Calculations on Al7InLa7SbO24 in P1, no. 1 with r²SCANh yield a magnetic moment per atom of 0.0 μ_B/atom.
With DFT-HSE06, we obtain for Li4WO5 in P-1 a magnetic moment per atom of 0.0 μ_B/atom.
Calculations on Na2VO3 in C2/m with r²SCAN+rVV10 (remark: the magnetic order is undecided) yield a magnetic moment per atom of 0.2 μ_B/atom.
With DFT-r2SCAN, we obtain for LuAl3C3 in P63/mmc a magnetic moment per atom of 0.0 μ_B/atom.